Calculated properties

P21/c ZrO2 with 12.5% of the cations replaced by Si, stress-free, one quasi-random Zr28Si4O64 cell / r²SCAN (remark: the monoclinic phase is strongly distorted; a more distorted form of the stress-free monoclinic phase is lower) / mean static dielectric constant at fixed strain: 21.8 / lowest principal static κ at fixed strain: 18.2 / intermediate principal component of the static permittivity tensor (clamped): 22.1 / highest principal component of the static clamped-strain permittivity: 24.9
gas-phase dissociative electron attachment e⁻ + SiH3(OtBu) → SiH2(OtBu)⁻ + H / B2GP-PLYP-D3(BJ)//ωB97X-D3(BJ) (remark: not checked against measurements) / thermodynamic threshold (T = 0 K): 2.72 eV